Calculated properties

DFT-LDA gives neutral S_i in 2H-chromium disulfide (24-site supercell, μ_Cr at the Cr-rich limit) a formation energy of 3.24 eV. HSE predicts that CoMoAs2 (10-10) [P63/mmc] (14.8 Å thick) has a density of states within about 0.2 eV of the Fermi level of 0.431 states/eV per atom. HSE predicts that Sn_Al (6-fold site) in La3NiAl5 [P-62m] (dopant: Sn, 6.67%) has a density of states within about 0.4 eV of the Fermi level of 0.412 states/eV per atom. rev-vdW-DF2 gives SrAu2Sn2 [P21/m] (remark: doubtful) a density of states within about 0.2 eV of the Fermi level of 0.444 states/eV per atom.